Simulation summary

Compound & System & Theory & Remark & Energy difference ΔE with respect to O at the surface adsorption site [eV] \\
\hline
interstitial O in the subsurface of Si-terminated NbSi$_2$(10$\bar{1}$2) & the most weakly bound atom of an adsorbed layer of 9.8 O atoms/nm² (10 per cell), with the others left on the surface, most stable site up to 2.15 Å deep & RPBE on rescaled rev-vdW-DF2 geometries & the same calculation in rev-vdW-DF2 missed its lab check on pure metals; the layer reconstructs the surface, and other reconstructions may be lower; metastable, as a structure with another adatom moved lies lower; reference state: metastable, as a structure with one of the layer's atoms under the surface lies lower & 0.41 \\
subsurface interstitial O under the Pd(111) surface & the most weakly bound atom of an adsorbed layer of 15.1 O atoms/nm² (9 per cell), with the others left on the surface, most stable site 2.15 to 4.3 Å deep & rev-vdW-DF2 & this method missed its lab check on pure metals; metastable, as a structure with a displaced host atom lies over 1 eV lower; reference state: metastable, as a structure with a displaced host atom lies over 1 eV lower & -0.41 \\